Calculated properties

Formula, Case, Functional, Remark, Result
InCrS₃, "neutral Cr-on-In antisite (Cr_In) in a sheet, relative to the pure elements, supercell of 20 atoms", HSE06 hybrid DFT, -, formation energy -0.39 eV
inverse Heusler Fe₂CoGe, -, SCAN, doubtful: it includes the strain energy of another functional's geometry, formation energy -0.22 eV per atom